- (101)-oriented Ni$_4$W surface (space group I4/m), 9.0 Å film: DFT-HSE06 theoretical energy band gap 0.00 eV
- MoWSSe$_3$ (space group P2$_1$/m): r2SCAN+D3(BJ)-ATM formation energy per atom -0.77 eV/atom
- Y$_8$SiBi$_3$Te$_4$ (space group R-3m), V$_{Te}^{0}$ (site 2 of 2), 32-atom cell: DFT-PBEsol average DOS within approximately ±0.4 eV of the Fermi level 0.390 states/eV per atom
- SrCuP (space group P-6m2), (11-20) surface, 18.2 Å film: DFT-HSE06 (remark: doubtful) theoretical energy band gap 0.25 eV
- (110)-oriented Fe$_5$V$_4$Nb surface (space group P4/mmm), 4.0 Å film: DFT-PBEsol (remark: doubtful) average DOS within approximately ±0.2 eV of the Fermi level 0.984 states/eV per atom, spin polarization near the Fermi level -15.56 %, highest spin magnetic moment among all atomic sites 1.044 μ_B
- CdHgS2 (space group I-42d), neutral Cd-on-Hg antisite, 32-atom cell, from the pure elements: DFT-PBEsol E$_f$ -0.90 eV
- TaNb5Ru6 (space group Immm), (010) surface, 10.3 Å film: BEEF-vdW (remark: doubtful: it includes the strain energy of another functional's geometry) surface energy σ 2.70 J/m²
- Co$_5$Rh$_3$Ir$_2$ (space group P3m1), Fe$_{Co}$ (site 3 of 5), 6.67% Fe: AM05 average DOS within approximately ±0.4 eV of the Fermi level 1.255 states/eV per atom, spin polarization near the Fermi level -9.07 %, total magnetic moment per cell 26.23 μ_B, highest spin magnetic moment among all atomic sites 2.550 μ_B